Calculated properties

DFT (r2SCAN) run on InSe [Pnnm] (remark: doubtful: it relaxed to a cell whose proportions differ from the given one's by over 8%) finished: median optical transition energy = 3.812 eV
DFT (PBEsol) run on O8 Pb5 Sr3 [I4mm] finished: median optical transition energy = 4.742 eV
rev-vdW-DF2 run on Cl3 O1 P1 [Pmn2₁], P = 4.5 GPa finished: median optical transition energy = 9.517 eV
GW (G₀W₀@r2SCAN) run on C4 Hf1 Si3 [Amm2], Amm2 ordering finished: median optical transition energy = 6.395 eV
G0W0+BSE run on Al1 In1 Ir2 Mg2 Ti2 [P4̄m2], +0.5% biaxial strain parallel to (001) finished: median optical transition energy = 2.645 eV
DFT (PBEsol) run on Cd2 S1 Se3 Zn2 [P4̄2₁m], constrained to the Mg₂Zn₂SSe₃ lattice finished: median optical transition energy = 5.258 eV
rMS-RPBEl run on Au1 Cl3 [P2₁/c], +1.5% biaxial strain parallel to (001) finished: median optical transition energy = 4.800 eV
r2SCAN+rVV10 run on AgBC4N4 [P-43m] finished: median optical transition energy = 8.268 eV
r2SCAN+rVV10 run on ordered Mo₀.₇₅W₀.₂₅Se₃ [Cm] finished: median optical transition energy = 2.234 eV
DFT (r2SCAN) run on tetragonal WO₃ [P4/ncc], uniaxial [001] strain of +0.75% finished: median optical transition energy = 5.190 eV, energy difference ΔE with respect to the unstrained lattice = 0.268 meV/atom, uniaxial stress (+ tensile, − compressive) = 1.163 GPa
DFT (PBEsol) run on ordered AlP₀.₄As₀.₆ [I4̄m2], P = 1 GPa finished: median optical transition energy = 4.484 eV
hybrid DFT (HSE06) run on 2H-WSe₂, under +1.12% shear between [11̄00] and [112̄0] finished: median optical transition energy = 4.926 eV
HSE06+BSE run on RbIF6 [R-3m] finished: median optical transition energy = 8.579 eV
rev-vdW-DF2 run on H4 Si1 [I4̄3m] finished: median optical transition energy = 8.025 eV
DFT (PBEsol) run on Ca3 In2 O6 [I4/mmm], constrained to the Sr₃In₂O₆ lattice finished: median optical transition energy = 6.375 eV
DFT (PBEsol) run on Hf1 Nb2 O10 W1 [P4], P = 10 GPa finished: median optical transition energy = 6.596 eV
TPSS run on Pb1 Se3 Zr1 [Pm3̄m] finished: median optical transition energy = 1.919 eV
DFT (PBEsol) run on RbVBr6 [F-43m] finished: median optical transition energy = 0.958 eV, ν_H = 0.381, polycrystalline P-wave velocity = 1.827 km/s, aggregate shear-wave velocity V_S = 0.800 km/s, elastic-constant Debye temperature T_D = 83.88 K
r2SCAN+D3(BJ) run on S1 Sb2 Te2 [P2/m], uniaxial [010] strain of +2% finished: median optical transition energy = 1.821 eV, energy difference ΔE with respect to the unstrained lattice = 2.247 meV/atom, uniaxial stress (+ tensile, − compressive) = 1.199 GPa
DFT (r2SCAN) run on Cl1 Cs1 F6 [R3̄] finished: median optical transition energy = 7.151 eV
AK13 run on tetragonal perovskite BaTiO₃, under +1.8% shear between [100] and [001] finished: median optical transition energy = 6.423 eV
DFT (r2SCAN) run on Ag1 Ba2 F2 Li1 Te2 [P4̄m2], under +2.25% shear between [001] and [100] finished: median optical transition energy = 5.324 eV, energy difference ΔE with respect to the unstrained lattice = 1.118 meV/atom, shearing stress = 0.647 GPa
G0W0+BSE run on ordered Sn₀.₅Si₂.₅N₄ [Pm], under +6.75% shear between [010] and [001] finished: median optical transition energy = 9.315 eV
r2SCAN+rVV10 run on Cd2 Mg1 S4 Sn1 [Imm2] finished: median optical transition energy = 4.170 eV